According to mBEEF, the (100) SrTe$_2$ surface (I4/mcm, no. 140) (3.5 Å slab) (remark: doubtful: it includes the strain energy of another functional's geometry) has an E$_{surf}$ of 0.4 J/m^2.
According to EAM (force field), the (101) Fe$_5$Pt$_3$Pd$_2$ surface (P4/mmm, no. 123) (10.6 Å slab) has an E$_{surf}$ of 2.4 J/m^2.
At the PBEsol level, the (010) Y$_6$CuSe$_3$S$_2$ surface (C2/m, no. 12) (17.8 Å slab) shows an E$_{surf}$ of 1.1 J/m^2.
At the r2SCAN level, the (010) Pb$_3$Sn$_2$Se$_5$ surface (Immm, no. 71) (9.1 Å slab) shows an E$_{surf}$ of 0.3 J/m^2.
At the rVV10 level, the (110) Zr$_8$N$_3$O$_2$ surface (C2/m, no. 12) (11.0 Å slab) (remark: doubtful: it includes the strain energy of another functional's geometry) shows an E$_{surf}$ of 2.0 J/m^2.
According to WC, the (110) Heusler TiCo$_2$Al surface (Fm$\bar{3}$m, no. 225) (8.1 Å slab) (remark: doubtful: it includes the strain energy of another functional's geometry) has an E$_{surf}$ of 2.5 J/m^2.
According to vdW-DF-cx, the (100) AuTlS$_2$ surface (P4/mbm, no. 127) (14.8 Å slab) (remark: doubtful: it includes the strain energy of another functional's geometry) has an E$_{surf}$ of 0.3 J/m^2.
According to rev-vdW-DF2, the (10$\bar{1}$1) Nb$_2$W$_5$ surface (R$\bar{3}$m, no. 166) (7.6 Å slab) (remark: doubtful: it includes the strain energy of another functional's geometry) has an E$_{surf}$ of 3.7 J/m^2.